Computed values

compound & case & method & remark & result \\
\hline
gaseous Cu(nacnac)(NCMe) & name: (acetonitrile)(N,N'-dimethyl-2,4-pentanediiminato)copper & ωB97M-V//ωB97X-D3(BJ) & the ion is at best metastable & weight of N-centered 2p orbitals in the relaxed anion's excess-electron orbital 49 %; weight of C-centered 2p orbitals in the relaxed anion's excess-electron orbital 18 %; weight of Cu-centered 4s orbitals in the relaxed anion's excess-electron orbital 10 %; weight of C-centered 2s orbitals in the relaxed anion's excess-electron orbital 8 %; weight of Cu-centered 3d orbitals in the relaxed anion's excess-electron orbital 6 %; fraction of the relaxed anion's excess-electron orbital outside the occupied free-atom shells 5 % \\
wz-GaN:Be,Ge with 12.5% Be and 12.5% Ge as percentages of all cation sites & σ = 0, monodomain, single SQS configuration, Ga36Be6Ge6N48 & r²SCAN & not checked against measurements & stiffness tensor element c11 366 GPa; stiffness tensor element c12 126 GPa; stiffness tensor element c13 91 GPa; stiffness tensor element c33 390 GPa; stiffness tensor element c44 101 GPa \\